Computed values

MACE-MPA-0 (machine-learned potential) gives MgOsO4 (space group Pnc2) (remark: without LO-TO splitting) a highest-frequency Γ mode without LO–TO splitting of 677 1/cm.
r²SCAN+D3(BJ) predicts that ScSb3Se4S2 (space group Pm) has a D_calc of 5.069 g cm⁻³, an avg. NN distance rNN of 2.622 Å, a lattice constant a of 7.010 Å, a b of 3.896 Å, a lattice parameter c of 9.791 Å and a cell angle beta (conventional cell) of 104.5 deg.
DFT (r2SCAN) predicts that Mo2Ag2Cu (space group I4mm, tetragonal) (at a pressure of 8 GPa) has a theoretical bandgap of 0.00 eV.
hybrid DFT (HSE06) gives V2W3 (space group R-3m, rhombohedral) an electronic DOS in a window of about ±0.2 eV centered on the Fermi energy of 0.450 states/eV per atom, a Hill shear modulus of 95.64 GPa, a Hill-averaged Young's modulus of 257.4 GPa, a C11 of 413.6 GPa, a C12 of 196.4 GPa and a C13 of 239.1 GPa.
DFT (PBEsol) predicts that HfRh4Zn2Al (space group P4/mmm, tetragonal) (remark: without LO-TO splitting) has a highest-frequency Γ mode without LO–TO splitting of 308 1/cm.
DFT-LDA predicts that Na2PbSnCl6 (space group R3, rhombohedral) has an average volume per atom of 26.0 Å^3/atom.
DFT (r2SCAN) predicts that Sr2Pd2Ag (space group C2/m) has an electronic DOS in a window of about ±0.4 eV centered on the Fermi energy of 0.344 states/eV per atom.
DFT (PBEsol) gives CuBi2MnO6 (space group C2/m, monoclinic) (remark: not the ground state) a ΔEf of -1.24 eV atom⁻¹.
mTASK predicts that Ca2AlNbO6 (space group I4/m, tetragonal) has a theoretical lowest direct band-gap energy E_dir of 4.564 eV.
PBEsol+DMFT predicts that hexagonal close-packed Ti (-1% uniaxial strain parallel to [11-20]) has a maximum PM-phase persistent d-shell moment of 0.150 Bohr magnetons, a maximum equal-time d-shell moment of 1.679 Bohr magnetons and a QP mass enhancement of 1.216.
r²SCAN+D3(BJ)-ATM gives BaAuBSe3 (space group C2/m) (at 6 GPa) a theoretical lowest direct band-gap energy E_dir of 0.741 eV.
MS-PBEl predicts that TaSiC2 (space group P63mc, hexagonal) has a ΔEf of 0.13 eV atom⁻¹.
DFT (r2SCAN) gives W2VMoC4 (space group R3m, rhombohedral) (using the Ti2VMoC4 cell parameters) an electronic DOS in a window of about ±0.2 eV centered on the Fermi energy of 0.531 states/eV per atom.
DFT (PBEsol) gives La4CuGa (space group P4/mmm, tetragonal) a D_calc of 7.072 g cm⁻³, an avg. NN distance rNN of 3.133 Å, a lattice constant a of 3.764 Å, a lattice parameter c of 11.42 Å and a mean Ga-site bond distance (CN = 8) of 3.145 Å.
DFT (PBEsol) gives ordered Si0.625Ge0.375 (space group P1, triclinic) an average volume per atom of 18.9 Å^3/atom.
DFT (r2SCAN) predicts that WPt2 (space group Immm, orthorhombic) (-2.25% uniaxial strain parallel to [100]) (remark: without LO-TO splitting) has a highest-frequency Γ mode without LO–TO splitting of 187 1/cm.